DFT results

the In3 N1 Sb2 (100) surface (I-4m2, no. 119) (t_film = 8.4 Å) was studied in r²SCAN+D3(BJ)-ATM, where its density of states within about 0.2 eV of the Fermi level equals 0.152 states/eV per atom.

the Hf2 Rh3 Ti1 (101) surface (P4/mmm, no. 123) (t_film = 8.8 Å) was studied in r²SCAN+SOC, where its density of states within about 0.2 eV of the Fermi level equals 0.841 states/eV per atom.

the C2 Ge2 Nb3 Ti1 (11-20) surface (P3m1, no. 156) (t_film = 4.7 Å) was studied in HSE12s, where its density of states within about 0.2 eV of the Fermi level equals 0.291 states/eV per atom.

the Mo1 Pd12 (001) surface (Im-3, no. 204) (t_film = 3.7 Å) was studied in TM, where its density of states within about 0.2 eV of the Fermi level equals 1.543 states/eV per atom.

the Ge1 Nb1 Sc1 (001) surface (I4/mmm, no. 139) (t_film = 7.4 Å) was studied in r²SCAN, where its density of states within about 0.2 eV of the Fermi level equals 0.527 states/eV per atom.

A (0001) surface slab of Al2 Ge2 Yb1 (about 14 Å thick, with indium in place of the outermost aluminum) was studied in LDA (remark: doubtful), where its density of states within about 0.2 eV of the Fermi level equals 0.705 states/eV per atom.

Within r²SCAN, the Al3 Ge2 Mg3 Pt1 (10-10) surface (P-62m, no. 189) (t_film = 11.7 Å) is found to have a density of states within about 0.2 eV of the Fermi level of 0.199 states/eV per atom.

Within r²SCAN, the Ag2 Ga1 Pd1 Y4 (10-10) surface (R-3m, no. 166) (t_film = 7.2 Å) is found to have a density of states within about 0.2 eV of the Fermi level of 0.680 states/eV per atom.